| Formula | Space group | Functional | Result |
|---|---|---|---|
| La₂(HPO₃)₃ | Pnma, No. 62 | r2SCAN meta-GGA | hole mass (along b) 2.7 m_e; hole mass (along a) 7.3 m_e; hole mass (along c) 13 m_e |
| La₂Rh₅Zn₂Sn | P4/mbm, No. 127 | r2SCAN meta-GGA | nearest neighbours (Rh–Zn) 2.50 Å; nearest neighbours (La–Zn) 2.82 Å; nearest neighbours (Rh–Sn) 2.82 Å |